DFT results

gaseous OsCl3⁺, cation of: osmium trichloride by ωB97M-V//ωB97X-D3(BJ) => ground-state spin multiplicity 3
gaseous W(CO)5(OH2)⁺, cation of: aquapentacarbonyltungsten by ωB97M-V//ωB97X-D3(BJ) => ground-state spin multiplicity 2
gaseous MoO(NH2)2, name: diamidooxomolybdenum by ωB97M-V//ωB97X-D3(BJ) (remark: a ground state's spin is unsure) => ground-state spin multiplicity 1
gaseous WF2Cl, name: chlorodifluorotungsten by ωB97M-V//ωB97X-D3(BJ) => ground-state spin multiplicity 4
gaseous LuI2⁺, cation of: lutetium diiodide by ωB97M-V//ωB97X-D3(BJ) => ground-state spin multiplicity 1
gaseous ZnF by ωB97M-V//PBE0-D3(BJ) => ground-state spin multiplicity 2
gaseous NbF2Cl, name: chlorodifluoroniobium by ωB97M-V//ωB97X-D3(BJ) => ground-state spin multiplicity 3
gaseous W(NH2)2⁺, cation of: diamidotungsten by ωB97M-V//ωB97X-D3(BJ) => ground-state spin multiplicity 4
gaseous MoH⁺, cation of: molybdenum monohydride by ωB97M-V//ωB97X-D3(BJ) => ground-state spin multiplicity 5
gaseous [WI5]2 by ωB97M-V//PBE0-D3(BJ) (remark: a ground state's spin is unsure) => ground-state spin multiplicity 3
gaseous FeBr⁻, anion of: iron monobromide by ωB97M-V//ωB97X-D3(BJ) => ground-state spin multiplicity 5
gaseous SiEt by ωB97M-V//PBE0-D3(BJ) => ground-state spin multiplicity 2
gaseous WCp(CO)2⁻, anion of: dicarbonyl(cyclopentadienyl)tungsten by ωB97M-V//ωB97X-D3(BJ) (remark: a ground state's spin is unsure) => ground-state spin multiplicity 3
gaseous BeMe⁻, anion of: methylberyllium by ωB97M-V//ωB97X-D3(BJ) => ground-state spin multiplicity 1
gaseous Zr(NEt2)⁺, rearranged, cation of: (diethylamido)zirconium by ωB97M-V//ωB97X-D3(BJ) => ground-state spin multiplicity 3
gaseous Zr(MeCp)Me, name: methyl(methylcyclopentadienyl)zirconium by ωB97M-V//ωB97X-D3(BJ) => ground-state spin multiplicity 3